Relaxed structures from a DFT study of these cases:
- an As dangling bond (backed by one As, one Ga and one In) with added Cl near the interface of Al2O3 on As-terminated In0.5Ga0.5As(001)
- an As dangling bond (backed by one As, one Ga and one In) near the interface of Al2O3 on As-terminated In0.5Ga0.5As(001)

They can include metastable forms and reference structures, such as a clean host or a free molecule. Learned potentials proposed many of the starting structures, and made any amorphous part.

A periodic cell (Al58As56ClGa24H3In24O81), relaxed in r2SCAN:
247
Lattice="11.849 0 0 0 11.7451 0 -0.5169 -0.4714 31.2563" pbc="T T T"
As 7.917 2.017 0.242
As 4.109 4.676 0.181
As 8 7.664 0.239
As 9.449 9.666 0.225
As 10.588 4.804 0.308
As 0.596 6.513 0.319
As 1.451 1.229 0.376
H 5.227 5.679 0.431
As 3.439 9.292 0.636
In 5.718 2.879 1.636
In 5.747 8.616 1.586
In 11.426 8.621 1.667
Ga 8.557 11.48 1.696
In 11.592 2.919 1.791
Ga 2.516 5.744 1.782
Ga 8.933 5.884 1.807
Ga 2.736 11.334 1.761
As 4.097 1.297 3.044
As 9.995 1.268 3.098
As 7.338 4.366 3.097
As 4.101 7.124 3.168
As 1.23 10.03 3.211
As 7.185 10.101 3.23
As 1.414 4.183 3.329
As 10.076 7.253 3.446
Ga 8.636 2.788 4.561
Ga 2.72 8.604 4.619
Ga 2.795 2.706 4.689
In 5.666 5.675 4.675
Ga 8.598 8.687 4.742
In 5.626 11.613 4.661
In 11.555 11.568 4.667
In 11.656 5.677 4.779
As 1.369 1.264 6.119
As 7.287 1.326 6.083
As 9.978 4.203 6.133
As 4.043 10.114 6.113
As 4.128 4.173 6.169
As 1.404 7.183 6.176
As 7.232 7.184 6.156
As 9.985 10.131 6.186
In 11.623 2.756 7.586
Ga 2.748 5.68 7.597
Ga 8.622 5.713 7.592
In 11.614 8.643 7.63
In 5.656 8.675 7.62
Ga 2.712 11.555 7.619
Ga 8.634 11.617 7.597
In 5.728 2.739 7.651
As 4.101 1.268 9.095
As 10.02 1.301 9.062
As 1.364 4.24 9.059
As 7.288 4.262 9.101
As 4.087 7.151 9.066
As 9.993 7.168 9.079
As 1.364 10.106 9.109
As 7.28 10.149 9.072
Ga 2.74 2.778 10.522
Ga 8.686 2.79 10.518
In 11.585 5.679 10.542
Ga 2.727 8.594 10.543
Ga 8.644 8.678 10.546
In 11.613 -0.151 10.556
In 5.662 5.714 10.577
In 5.716 11.583 10.605
As 1.352 1.362 11.992
As 7.33 1.381 12.017
As 10.04 4.18 12.047
As 1.325 7.143 12.006
As 7.265 7.203 12.009
As 4.14 10.024 11.995
As 10.033 10.136 12.036
As 4.086 4.214 12.053
Ga 2.759 -0.175 13.306
Ga 8.627 5.69 13.401
Ga 8.727 -0.043 13.476
Ga 2.64 5.647 13.483
In 11.624 8.637 13.507
In -0.194 2.773 13.605
In 5.763 2.822 13.556
In 5.715 8.62 13.602
As 4.109 1.229 14.793
As 1.393 10.233 14.819
As 3.974 7.089 14.938
As 9.937 7.118 14.871
As 7.382 10.255 14.89
As 10.1 1.316 15.141
As 1.361 4.228 15.148
As 7.293 4.4 15.057
Ga 2.822 8.843 16.271
Ga 8.751 8.761 16.311
In 5.599 -0.218 16.375
Ga 2.757 2.502 16.421
Ga 8.678 2.908 16.462
In 11.499 5.771 16.485
In -0.116 -0.247 16.627
In 5.499 5.706 16.583
As 0.725 7.962 17.505
As 6.556 7.963 17.515
H 8.408 0.306 17.731
As 2.097 0.567 17.798
As 7.306 1.349 17.773
As 4.537 3.501 17.768
As 10.607 9.447 17.925
As 4.636 9.587 17.865
As 9.978 4.503 18.26
H 1.045 7.668 18.957
Al 3.003 3.991 19.449
O 9.62 -0.215 19.739
O 1.403 4.701 19.772
O 6.874 5.918 19.837
Al -0.167 3.781 19.892
Al 6.915 7.866 19.908
O 0.013 1.994 19.987
Al 8.63 5.724 19.974
Al 1.586 1.085 20.093
Al 7.493 1.763 20.196
O 6.946 9.643 20.174
O 4.546 0.391 20.3
O 8.774 7.503 20.392
Al 10.421 1.07 20.506
O 9.159 2.356 20.533
Al 8.348 10.688 20.509
O 3.823 5.195 20.567
Al 5.644 10.857 20.628
Al 4.523 2.01 20.728
O 2.755 2.531 20.653
O 6.133 2.826 20.7
Al 5.475 5.778 20.892
O 7.149 0.189 20.961
Al 2.125 5.871 21.063
O 5.45 7.546 21.095
O 1.167 -0.09 21.299
O 2.619 7.548 21.421
O 11.165 3.897 21.626
O 8.749 4.973 21.603
Al 9.86 8.263 21.641
O 0.383 6.404 21.653
O -0.293 8.921 21.836
O 9.143 9.887 21.87
Al 9.362 3.347 22.031
Al 4.129 8.352 22.009
O 4.739 10.066 22.008
O 10.526 0.746 22.283
O 6.253 5.154 22.415
Al 1.068 7.875 22.422
Al 0.67 10.425 22.374
O 4.44 2.68 22.481
Al 6.206 3.349 22.455
O 2.02 4.803 22.525
O 7.823 2.572 22.65
Al 2.74 3.226 22.726
Al 0.216 5.001 22.696
Al 7.947 5.916 22.922
O 9.307 7.178 22.971
O 1.951 9.416 23.039
Al 9.762 10.86 23.214
Al 11.446 1.86 23.33
O 1.261 2.467 23.285
Al 4.812 10.998 23.571
O 5.92 0.761 23.73
O 10.129 3.008 23.695
O 4.096 7.736 23.713
O 11.429 10.724 23.831
O 8.496 0.031 24.007
Al 7.505 1.492 24.013
O 3.557 0.528 24.113
O 7.118 7.079 24.232
O 1.169 7.368 24.152
O 6.136 3.169 24.303
Al 4.667 1.956 24.415
O 8.333 4.876 24.395
O -0.391 5.191 24.385
O 6.149 10.02 24.353
O 9.083 9.455 24.513
O 3.25 3.301 24.605
Al 8.859 7.732 24.607
Al 2.582 8.592 24.575
Al 5.408 7.204 24.758
Al 9.97 4.293 24.93
O 3.785 9.977 24.851
Al 7.734 10.451 24.94
O 0.045 1.377 24.977
Al 6.678 4.652 25.092
Al 1.572 2.38 25.199
O 5.105 5.504 25.235
Al -0.095 -0.29 25.408
Al 0.728 6.197 25.433
Al 3.053 -0.292 25.674
O 7.947 1.67 25.805
Al 3.579 4.653 25.775
O 9.71 7.03 25.914
O 1.392 10.729 25.949
O 2.419 5.912 25.953
Al 5.349 9.851 25.979
O 5.001 1.939 26.231
O 2.508 1.3 26.294
O 1.023 3.638 26.257
O 5.337 8.097 26.295
O 2.239 8.42 26.333
O 10.421 0.094 26.541
O 9.873 3.464 26.481
Al 9.561 1.681 26.643
O 7.142 10.223 26.578
Al 6.602 2.337 26.747
O 6.823 4.105 26.734
O 4.447 11.099 26.882
O 0.28 6.705 27.15
O 3.615 3.871 27.397
Al 10.339 7.749 27.381
O 11.196 9.326 27.369
Al 1.185 9.551 27.369
Al 3.599 2.062 27.487
Al 2.219 6.984 27.509
Al 1.152 3.647 27.981
Al 5.248 7.622 28.025
Al 10.74 10.927 28.099
O 3.898 6.522 28.237
O 8.586 8.402 28.156
Al 7.794 9.981 28.222
Al 6.781 4.856 28.326
O 9.439 1.931 28.42
O 6.955 2.012 28.405
Al 9.733 3.712 28.365
O 6.649 6.606 28.364
O 0.614 11.197 28.412
O 1.964 2.169 28.621
O -0.444 4.152 28.637
Al 4.843 11.221 28.633
O 1.794 5.262 28.664
O 1.866 8.469 28.683
O 9.085 11.123 28.662
O 8.471 4.899 28.762
O 4.776 9.146 28.789
O 4.523 1.348 28.867
O 10.276 6.76 28.876
Al 3.673 4.871 28.952
Al -0.01 5.869 29.023
O 6.621 11.132 28.979
Al 8.435 6.84 29.12
Al 8.026 0.778 29.21
O 5.468 4.105 29.216
O 3.109 11.047 29.249
Al 1.754 0.502 29.289
Al 3.153 9.279 29.613
Al 5.739 2.36 29.694
Cl 10.98 11.266 31.014

A periodic cell (Al58As56ClGa24H3In24O81, charge -2), relaxed in r2SCAN:
247
Lattice="11.849 0 0 0 11.7451 0 -0.5169 -0.4714 31.2563" pbc="T T T"
As 4.196 4.797 0.239
As 9.601 9.794 0.18
As 7.708 1.899 0.308
As 10.679 4.841 0.346
As 0.637 6.575 0.282
As 8.151 7.766 0.286
As 2.174 1.729 0.392
H 5.248 5.905 0.354
As 3.48 9.406 0.724
In 0.035 2.795 1.546
In 5.836 8.703 1.534
In 11.552 8.729 1.643
In 5.707 3.019 1.7
Ga 8.629 11.543 1.691
Ga 2.807 11.572 1.692
Ga 2.558 5.813 1.786
Ga 9.067 5.944 1.846
As 10.102 1.387 3.027
As 7.42 4.468 3.124
As 4.239 1.363 3.178
As 4.173 7.221 3.154
As 1.346 10.172 3.181
As 7.271 10.154 3.238
As 1.452 4.212 3.304
As 10.205 7.362 3.451
Ga 8.75 2.871 4.517
Ga 2.801 8.713 4.586
In 11.61 11.664 4.611
In 5.774 -0.053 4.718
Ga 2.884 2.802 4.683
In 5.738 5.78 4.669
Ga 8.692 8.762 4.735
In 11.758 5.735 4.751
As 1.438 1.336 6.109
As 7.429 1.414 6.113
As 10.064 4.286 6.134
As 4.136 10.185 6.127
As 4.208 4.268 6.182
As 1.495 7.262 6.16
As 7.321 7.262 6.168
As 10.075 10.219 6.184
Ga 8.736 -0.056 7.61
In 5.807 2.808 7.626
In 11.698 2.819 7.566
Ga 2.825 5.762 7.589
Ga 8.698 5.777 7.585
In 5.732 8.738 7.619
In 11.692 8.707 7.597
Ga 2.78 11.627 7.597
As 4.17 1.34 9.087
As 10.108 1.375 9.085
As 1.435 4.306 9.055
As 7.36 4.32 9.106
As 4.161 7.217 9.081
As 10.068 7.24 9.076
As 1.435 10.166 9.103
As 7.358 10.214 9.079
Ga 2.801 2.837 10.509
Ga 8.746 2.846 10.52
In 11.642 5.73 10.523
Ga 2.787 8.653 10.535
Ga 8.709 8.733 10.539
In -0.165 -0.103 10.552
In 5.773 -0.104 10.586
In 5.725 5.76 10.572
As 1.413 1.415 11.995
As 7.385 1.428 12.022
As 1.379 7.189 11.999
As 7.327 7.251 12.011
As 4.199 10.082 11.991
As 10.093 10.188 12.042
As 10.096 4.239 12.051
As 4.14 4.265 12.059
Ga 2.807 -0.134 13.301
Ga 8.673 5.732 13.405
Ga 8.773 -0.003 13.476
Ga 2.681 5.691 13.476
In -0.179 8.666 13.498
In -0.153 2.814 13.597
In 5.805 2.858 13.552
In 5.765 8.664 13.586
As 4.15 1.262 14.796
As 1.437 10.263 14.81
As 4.015 7.139 14.926
As 9.983 7.154 14.885
As 7.43 10.286 14.895
As 10.136 1.36 15.143
As 1.398 4.264 15.148
As 7.331 4.436 15.058
Ga 8.794 8.793 16.323
Ga 2.857 8.875 16.271
In 5.638 -0.192 16.368
Ga 2.787 2.531 16.414
Ga 8.704 2.941 16.469
In 11.531 5.791 16.498
In -0.087 -0.225 16.602
In 5.518 5.735 16.563
As 0.765 7.986 17.509
As 6.589 7.979 17.515
H 8.425 0.339 17.737
As 2.112 0.584 17.785
As 7.32 1.378 17.771
As 4.554 3.543 17.752
As 10.654 9.477 17.936
As 4.679 9.612 17.867
As 9.988 4.51 18.262
H 1.095 7.703 18.962
Al 2.99 3.951 19.436
O 9.586 -0.247 19.746
O 1.388 4.665 19.762
O 6.865 5.886 19.823
Al -0.176 3.742 19.887
Al 6.902 7.83 19.912
O -0.012 1.952 19.979
Al 8.62 5.698 19.986
Al 1.566 1.042 20.088
Al 7.454 1.739 20.205
O 6.928 9.598 20.205
O 4.499 0.336 20.315
O 8.762 7.475 20.392
Al 10.392 1.039 20.508
O 9.129 2.329 20.521
Al 8.317 10.66 20.527
O 2.738 2.482 20.591
O 3.798 5.162 20.557
Al 5.602 10.8 20.621
O 6.075 2.781 20.698
Al 4.475 1.949 20.759
O 7.105 0.155 20.941
Al 5.454 5.732 20.869
Al 2.107 5.837 21.054
O 5.428 7.498 21.081
O 1.142 -0.141 21.294
O 2.599 7.511 21.431
O 11.14 3.865 21.612
O 8.713 4.947 21.617
O 0.362 6.373 21.63
Al 9.836 8.23 21.655
O -0.321 8.879 21.855
O 9.126 9.859 21.877
Al 9.322 3.315 22.02
Al 4.118 8.284 22.031
O 4.697 10.003 22
O 10.503 0.731 22.28
O 6.206 5.11 22.393
Al 1.044 7.829 22.444
Al 0.64 10.387 22.395
O 4.389 2.64 22.48
Al 6.152 3.312 22.457
O 1.994 4.775 22.52
O 7.777 2.537 22.627
Al 0.187 4.979 22.677
Al 2.729 3.226 22.807
Al 7.877 5.887 22.936
O 9.282 7.139 22.972
O 1.897 9.36 23.076
Al 9.72 10.822 23.242
Al 11.413 1.844 23.329
O 1.237 2.447 23.295
Al 4.761 10.926 23.572
O 5.88 0.699 23.722
O 10.083 2.991 23.673
O 4.077 7.649 23.724
O 11.394 10.711 23.845
O 8.442 0.013 23.985
Al 7.447 1.474 24.013
O 3.522 0.45 24.109
O 7.078 7.098 24.161
O 1.158 7.272 24.158
O 6.103 3.091 24.294
O 6.095 9.955 24.339
O 8.26 4.846 24.408
O 11.418 5.164 24.352
Al 4.636 1.865 24.461
O 9.028 9.453 24.508
O 3.251 3.265 24.623
Al 8.792 7.73 24.582
Al 2.541 8.503 24.613
Al 5.399 7.131 24.772
O 3.73 9.896 24.838
Al 9.926 4.299 24.882
Al 7.662 10.446 24.935
O -0.003 1.365 24.976
Al 1.528 2.359 25.211
Al 6.672 4.494 25.186
O 5.153 5.424 25.283
Al -0.136 -0.305 25.437
Al 0.75 6.059 25.449
Al 2.988 -0.377 25.68
O 7.922 1.649 25.792
Al 3.605 4.59 25.829
O 2.471 5.874 25.915
O 9.585 7.029 25.921
Al 5.297 9.787 25.986
O 1.319 10.69 26.008
O 2.476 1.255 26.232
O 0.996 3.664 26.226
O 4.992 1.838 26.256
O 5.331 8.026 26.305
O 9.844 3.497 26.42
O 2.179 8.381 26.375
O 10.393 0.115 26.551
Al 9.539 1.701 26.605
O 7.052 10.238 26.557
O 6.808 3.941 26.821
Al 6.588 2.152 26.861
O 4.347 11.003 26.875
O 0.313 6.566 27.135
O 11.057 9.304 27.343
O 3.59 3.759 27.41
Al 10.069 7.827 27.397
Al 1.069 9.49 27.433
Al 3.516 1.948 27.514
Al 2.185 6.906 27.51
Al 1.101 3.604 27.979
Al 5.163 7.52 28.038
Al 10.602 10.912 28.12
O 3.862 6.368 28.189
O 8.436 8.396 28.169
Al 7.607 10 28.249
O 9.462 2.052 28.347
Al 9.718 3.804 28.278
Al 6.72 4.748 28.403
O 6.558 6.505 28.443
O 7.001 1.715 28.475
O 1.85 2.068 28.53
O 0.464 11.074 28.511
O 8.895 11.167 28.507
O 11.37 4.184 28.598
O 1.786 5.159 28.685
O 1.685 8.313 28.725
Al 4.655 11.029 28.656
O 4.442 1.191 28.846
O 8.42 4.881 28.786
O 10.198 6.759 28.814
O 4.487 8.95 28.753
Al 3.625 4.751 28.98
Al -0.039 5.907 28.951
O 6.31 10.737 29.098
O 5.457 3.867 29.229
Al 8.351 6.811 29.168
O 2.909 10.907 29.18
Al 1.598 0.431 29.396
Al 8.425 0.955 29.406
Al 5.721 2.081 29.692
Al 2.96 9.16 29.651
Cl 10.312 0.474 30.629

A periodic cell (Al58As56ClGa24H3In24O81, charge -1, net moment 1 μB), relaxed in r2SCAN:
247
Lattice="11.849 0 0 0 11.7451 0 -0.5169 -0.4714 31.2563" pbc="T T T"
As 4.157 4.761 0.221
As 9.589 9.799 0.175
As 7.744 1.925 0.3
As 10.652 4.866 0.334
As 0.627 6.584 0.281
As 8.135 7.772 0.269
H 5.257 5.806 0.376
As 1.814 1.442 0.462
As 3.461 9.321 0.706
In 5.828 8.681 1.542
In 11.519 8.716 1.646
In 11.731 2.918 1.719
In 5.731 3.015 1.69
Ga 8.604 11.546 1.667
Ga 2.552 5.836 1.776
Ga 9.034 5.959 1.839
Ga 2.803 11.416 1.777
As 4.187 1.365 3.11
As 10.052 1.352 3.075
As 7.406 4.468 3.131
As 4.167 7.202 3.168
As 1.3 10.108 3.236
As 7.253 10.157 3.221
As 1.466 4.251 3.328
As 10.172 7.357 3.454
Ga 8.71 2.862 4.55
Ga 2.789 8.672 4.622
In 5.725 -0.07 4.682
Ga 2.853 2.78 4.689
In 5.718 5.761 4.692
Ga 8.661 8.759 4.738
In 11.592 11.651 4.652
In 11.723 5.743 4.774
As 1.419 1.33 6.119
As 7.371 1.398 6.1
As 10.039 4.276 6.14
As 4.112 10.181 6.123
As 4.186 4.241 6.183
As 1.47 7.246 6.184
As 7.298 7.258 6.17
As 10.044 10.203 6.193
Ga 8.697 -0.066 7.608
In 5.781 2.795 7.647
In 11.675 2.815 7.582
Ga 2.803 5.739 7.601
Ga 8.676 5.774 7.594
In 5.712 8.735 7.627
In 11.668 8.701 7.62
Ga 2.763 11.618 7.611
As 4.15 1.325 9.097
As 10.077 1.363 9.076
As 1.415 4.294 9.065
As 7.34 4.315 9.106
As 4.141 7.207 9.075
As 10.046 7.228 9.083
As 1.416 10.161 9.108
As 7.335 10.207 9.083
Ga 2.783 2.826 10.521
Ga 8.727 2.839 10.522
In 11.626 5.724 10.537
Ga 2.77 8.643 10.539
Ga 8.691 8.728 10.547
In 5.756 -0.113 10.601
In 11.66 -0.107 10.555
In 5.707 5.758 10.578
As 1.393 1.407 11.996
As 7.37 1.424 12.022
As 1.365 7.185 12.002
As 7.311 7.245 12.012
As 4.182 10.069 11.993
As 10.077 10.181 12.042
As 10.079 4.228 12.051
As 4.126 4.258 12.058
Ga 2.792 -0.141 13.302
Ga 8.66 5.726 13.406
Ga 8.76 -0.007 13.479
Ga 2.669 5.686 13.479
In -0.192 8.665 13.504
In -0.166 2.808 13.602
In 5.794 2.856 13.557
In 5.751 8.657 13.595
As 4.138 1.257 14.791
As 1.425 10.26 14.813
As 4.004 7.129 14.929
As 9.971 7.149 14.881
As 7.416 10.284 14.893
As 10.126 1.352 15.143
As 1.388 4.261 15.145
As 7.321 4.432 15.058
Ga 8.781 8.789 16.318
Ga 2.848 8.871 16.272
In 5.625 -0.194 16.37
Ga 2.779 2.529 16.411
Ga 8.697 2.937 16.468
In 11.523 5.79 16.495
In -0.095 -0.226 16.61
In 5.512 5.73 16.569
As 0.755 7.983 17.506
As 6.581 7.977 17.512
H 8.421 0.332 17.73
As 4.554 3.531 17.749
As 2.112 0.584 17.783
As 7.317 1.372 17.768
As 10.641 9.472 17.931
As 4.669 9.608 17.865
As 9.988 4.505 18.256
H 1.084 7.7 18.959
Al 2.997 3.953 19.435
O 9.594 -0.243 19.741
O 1.396 4.667 19.76
O 6.87 5.89 19.819
Al -0.17 3.746 19.881
Al 6.908 7.835 19.907
O -0.004 1.957 19.977
Al 8.625 5.701 19.978
Al 1.574 1.05 20.085
Al 7.463 1.741 20.199
O 6.934 9.605 20.196
O 4.51 0.342 20.311
O 8.768 7.478 20.386
Al 10.4 1.043 20.502
O 9.137 2.332 20.518
Al 8.325 10.663 20.519
O 2.745 2.491 20.61
O 3.808 5.164 20.553
Al 5.614 10.809 20.622
O 6.088 2.788 20.696
Al 4.488 1.956 20.753
O 7.117 0.16 20.944
Al 5.462 5.738 20.867
Al 2.118 5.839 21.051
O 5.438 7.504 21.081
O 1.152 -0.131 21.291
O 2.611 7.513 21.426
O 11.15 3.868 21.61
O 8.723 4.951 21.61
O 0.375 6.374 21.63
Al 9.847 8.233 21.643
O -0.308 8.883 21.841
O 9.134 9.86 21.871
Al 9.333 3.32 22.014
Al 4.128 8.293 22.024
O 4.71 10.012 22.002
O 10.51 0.732 22.277
O 6.216 5.117 22.393
Al 1.056 7.835 22.429
Al 0.653 10.389 22.38
O 4.406 2.638 22.483
Al 6.165 3.318 22.452
O 2.007 4.775 22.519
O 7.789 2.544 22.627
Al 0.202 4.978 22.672
Al 2.735 3.216 22.782
Al 7.889 5.893 22.926
O 9.292 7.144 22.965
O 1.916 9.37 23.061
Al 9.732 10.829 23.228
Al 11.424 1.848 23.322
O 1.247 2.446 23.295
Al 4.774 10.936 23.572
O 5.892 0.704 23.725
O 10.097 2.996 23.671
O 4.085 7.662 23.722
O 11.407 10.705 23.832
O 8.456 0.014 23.98
Al 7.464 1.475 24.004
O 3.532 0.462 24.121
O 1.165 7.296 24.15
O 7.089 7.1 24.165
O 6.112 3.1 24.294
O 6.108 9.962 24.343
O 8.272 4.854 24.401
O 11.437 5.17 24.352
Al 4.65 1.877 24.451
O 9.043 9.453 24.509
O 3.255 3.259 24.623
Al 8.805 7.731 24.576
Al 2.558 8.517 24.595
Al 5.408 7.143 24.769
O 3.743 9.907 24.842
Al 9.938 4.311 24.872
Al 7.68 10.448 24.932
O 0.007 1.362 24.971
Al 1.545 2.351 25.21
Al 6.678 4.512 25.172
O 5.153 5.435 25.281
Al -0.123 -0.311 25.415
Al 0.747 6.1 25.434
Al 3.003 -0.37 25.685
O 7.946 1.657 25.782
Al 3.606 4.592 25.814
O 2.457 5.863 25.915
O 9.606 7.024 25.911
Al 5.313 9.799 25.985
O 1.331 10.689 26.003
O 1.002 3.627 26.249
O 2.482 1.251 26.263
O 5.01 1.843 26.256
O 5.343 8.038 26.306
O 9.86 3.506 26.411
O 2.195 8.373 26.359
O 10.401 0.104 26.531
Al 9.57 1.705 26.58
O 7.07 10.256 26.56
Al 6.612 2.166 26.841
O 6.819 3.955 26.809
O 4.358 11.005 26.889
O 0.312 6.586 27.132
O 11.081 9.301 27.33
O 3.601 3.766 27.406
Al 10.097 7.819 27.384
Al 1.085 9.472 27.401
Al 3.555 1.957 27.506
Al 2.198 6.901 27.5
Al 1.114 3.603 27.988
Al 5.179 7.533 28.033
Al 10.625 10.907 28.086
O 3.876 6.381 28.187
O 8.461 8.404 28.158
Al 7.636 10.009 28.246
O 9.498 2.046 28.33
Al 9.734 3.806 28.253
Al 6.736 4.758 28.389
O 6.575 6.516 28.434
O 7.027 1.737 28.463
O 0.477 11.09 28.508
O 8.935 11.167 28.528
O 1.882 2.081 28.586
O -0.467 4.186 28.609
O 1.795 5.173 28.679
O 1.705 8.328 28.71
Al 4.688 11.035 28.662
O 8.438 4.882 28.776
O 10.21 6.763 28.815
O 4.511 8.965 28.763
O 4.465 1.203 28.856
Al -0.03 5.911 28.941
Al 3.641 4.762 28.966
O 6.345 10.754 29.104
O 5.472 3.887 29.228
Al 8.363 6.819 29.15
O 2.943 10.928 29.222
Al 1.632 0.433 29.35
Al 8.45 0.968 29.385
Al 2.974 9.167 29.643
Al 5.751 2.103 29.679
Cl 10.326 0.506 30.68

A periodic cell (Al58As56ClGa24H3In24O81), relaxed in r2SCAN:
247
Lattice="11.849 0 0 0 11.7451 0 -0.5169 -0.4714 31.2563" pbc="T T T"
As 7.913 2.065 0.232
As 4.146 4.657 0.186
As 7.971 7.585 0.194
As 1.126 0.914 0.263
As 10.616 4.796 0.322
As 0.688 6.38 0.275
H 5.222 5.715 0.403
As 3.438 9.387 0.642
In 11.772 2.787 1.584
Ga 2.718 11.523 1.646
In 5.739 2.946 1.682
In 5.677 8.642 1.655
Ga 8.419 11.698 1.725
Ga 2.565 5.63 1.82
Ga 9.03 5.911 1.844
In 0.146 8.461 1.778
As 4.143 1.334 3.061
As 10.049 1.33 3.053
As 7.401 4.415 3.116
As 4.095 7.101 3.195
As 7.197 10.137 3.226
As 1.373 4.131 3.322
As 1.41 10.155 3.295
As 10.161 7.407 3.367
Ga 8.689 2.804 4.555
In 11.558 11.605 4.649
Ga 2.829 2.735 4.685
In 5.711 5.694 4.695
In 11.671 5.729 4.728
Ga 2.791 8.635 4.685
Ga 8.652 8.764 4.742
In 5.651 11.659 4.685
As 1.403 1.28 6.109
As 7.333 1.357 6.091
As 10.02 4.247 6.111
As 7.293 7.225 6.135
As 4.159 4.196 6.176
As 1.432 7.189 6.174
As 4.113 10.137 6.158
As 10.03 10.172 6.204
Ga 8.669 -0.093 7.611
In 11.667 2.791 7.567
Ga 2.781 5.697 7.603
Ga 8.661 5.738 7.586
In 5.725 8.691 7.642
In 11.653 8.655 7.632
Ga 2.738 11.576 7.625
In 5.758 2.759 7.654
As 4.13 1.287 9.097
As 10.063 1.341 9.056
As 1.398 4.259 9.064
As 7.321 4.287 9.094
As 4.126 7.17 9.063
As 10.024 7.189 9.08
As 1.393 10.123 9.111
As 7.329 10.176 9.09
Ga 2.768 2.792 10.526
Ga 8.715 2.814 10.516
In 11.612 5.693 10.543
Ga 2.761 8.61 10.542
In 5.741 -0.145 10.609
In 11.64 -0.129 10.553
In 5.69 5.727 10.579
Ga 8.681 8.696 10.557
As 1.378 1.376 11.994
As 7.359 1.399 12.015
As 10.065 4.197 12.049
As 1.355 7.157 12
As 7.293 7.217 12.01
As 4.168 10.038 11.996
As 10.065 10.155 12.039
As 4.114 4.226 12.054
Ga 2.782 -0.165 13.307
Ga 8.648 5.701 13.406
Ga 8.749 -0.029 13.479
Ga 2.662 5.657 13.48
In -0.197 8.646 13.505
In -0.175 2.782 13.607
In 5.787 2.831 13.559
In 5.74 8.63 13.603
As 4.131 1.237 14.793
As 1.415 10.242 14.817
As 3.996 7.098 14.933
As 9.961 7.13 14.871
As 7.403 10.266 14.891
As 10.117 1.328 15.144
As 1.38 4.239 15.145
As 7.312 4.409 15.06
Ga 2.841 8.848 16.267
Ga 8.772 8.771 16.311
In 5.616 -0.213 16.378
Ga 2.773 2.511 16.417
Ga 8.693 2.917 16.47
In 11.515 5.777 16.487
In -0.1 -0.242 16.622
In 5.512 5.71 16.582
As 0.745 7.967 17.502
As 6.573 7.966 17.511
H 8.422 0.311 17.735
As 2.11 0.574 17.792
As 7.318 1.351 17.774
As 4.547 3.509 17.767
As 10.628 9.453 17.926
As 4.651 9.587 17.861
As 9.983 4.505 18.253
H 1.07 7.679 18.954
Al 3 3.977 19.447
O 9.622 -0.234 19.749
O 1.399 4.689 19.768
O 6.87 5.911 19.831
Al -0.171 3.769 19.888
Al 6.912 7.859 19.907
O 0.003 1.983 19.982
Al 8.626 5.717 19.969
Al 1.574 1.074 20.086
Al 7.486 1.753 20.201
O 6.945 9.634 20.183
O 4.543 0.369 20.309
O 8.772 7.495 20.39
Al 10.416 1.058 20.515
O 9.152 2.346 20.531
Al 8.347 10.677 20.521
O 2.748 2.513 20.644
O 3.816 5.184 20.566
Al 4.511 1.987 20.741
O 6.119 2.807 20.703
Al 5.649 10.847 20.65
Al 5.469 5.766 20.887
O 7.151 0.179 20.97
Al 2.12 5.859 21.06
O 5.446 7.534 21.091
O 1.145 -0.105 21.285
O 2.618 7.537 21.423
O 11.155 3.889 21.618
O 8.739 4.963 21.596
O 0.38 6.397 21.645
Al 9.852 8.251 21.646
O -0.303 8.908 21.84
O 9.131 9.872 21.887
Al 9.35 3.338 22.029
Al 4.13 8.34 22.012
O 4.756 10.049 22.032
O 10.506 0.743 22.292
O 6.244 5.139 22.409
Al 1.065 7.866 22.422
Al 0.656 10.416 22.371
O 4.423 2.668 22.48
Al 6.193 3.331 22.457
O 2.004 4.783 22.519
O 7.814 2.556 22.653
Al 2.724 3.21 22.734
Al 0.203 4.995 22.684
Al 7.93 5.906 22.912
O 9.289 7.168 22.971
O 1.94 9.411 23.038
Al 9.74 10.834 23.241
Al 11.422 1.852 23.341
O 1.247 2.437 23.291
Al 4.822 10.984 23.596
O 5.91 0.759 23.715
O 10.116 3.014 23.692
O 4.088 7.729 23.713
O 11.419 10.719 23.83
Al 7.495 1.47 24.014
O 8.493 0.011 24.051
O 3.555 0.511 24.112
O 1.171 7.352 24.148
O 7.098 7.065 24.234
O 6.117 3.162 24.3
Al 4.654 1.944 24.416
O 8.316 4.868 24.379
O -0.394 5.185 24.374
O 6.165 10.045 24.415
O 9.078 9.432 24.543
O 3.234 3.293 24.599
Al 8.84 7.708 24.612
Al 2.576 8.589 24.574
Al 5.39 7.194 24.766
Al 9.956 4.308 24.92
O 3.784 9.963 24.861
O 0.001 1.383 25
Al 7.752 10.437 25.033
Al 6.66 4.65 25.075
Al 1.55 2.376 25.197
O 5.087 5.493 25.229
Al -0.11 -0.297 25.407
Al 0.738 6.17 25.424
Al 3.043 -0.301 25.67
O 7.916 1.662 25.812
Al 3.569 4.634 25.775
O 9.694 6.969 25.903
O 1.379 10.73 25.948
O 2.43 5.912 25.952
Al 5.35 9.844 26.022
O 4.978 1.933 26.234
O 1.017 3.647 26.248
O 2.487 1.295 26.272
O 5.311 8.083 26.301
O 2.222 8.422 26.33
O 10.365 0.056 26.511
O 9.858 3.458 26.459
Al 9.548 1.671 26.609
Al 6.575 2.345 26.749
O 6.804 4.111 26.717
O 7.147 10.164 26.664
O 4.434 11.108 26.884
O 0.286 6.675 27.143
O 11.179 9.29 27.3
O 3.593 3.852 27.398
Al 10.321 7.723 27.359
Al 1.164 9.553 27.371
Al 3.551 2.041 27.496
Al 2.222 6.993 27.494
Al 1.14 3.611 27.978
Al 5.24 7.616 28.029
Al 10.691 10.87 28.044
O 8.632 8.376 28.147
O 3.886 6.52 28.245
Al 9.719 3.701 28.329
Al 6.762 4.847 28.309
O 6.653 6.603 28.338
O 9.412 1.922 28.384
O 6.935 2.086 28.423
Al 7.773 9.942 28.365
O 0.542 11.146 28.412
O 1.924 2.125 28.606
O -0.458 4.124 28.619
Al 4.809 11.263 28.632
O 8.455 4.878 28.745
O 1.787 5.229 28.663
O 1.857 8.458 28.68
O 9.09 11.123 28.722
O 10.281 6.71 28.846
O 4.781 9.15 28.792
O 4.5 1.366 28.874
Al 3.652 4.865 28.941
Al -0.004 5.842 28.959
O 6.593 11.225 28.954
Al 8.446 6.793 29.073
Al 8.003 0.81 29.172
O 5.439 4.133 29.212
O 3.063 11.05 29.216
Al 1.649 0.476 29.362
Al 3.142 9.291 29.598
Al 5.696 2.387 29.698
Cl 10.463 9.363 30.954
As 8.143 9.41 31.148
